First-principles data

Task: estimate the r²SCAN+rVV10 result for a film of tetragonal InGaSb2(100) [zincblende (110)] on cubic AlAs(110).
Answer: W_sep 0.76 J/m^2, shortest film–substrate distance 2.39 Å and interface dipole Δ -0.41 eV

Task: estimate the r²SCAN+rVV10 result for a film of tetragonal ZnSiAs2(100) on cubic Si(100), fit 2.
Answer: W_sep 1.62 J/m^2, shortest cross-interface distance d_min 2.37 Å and interface dipole Δ 0.22 eV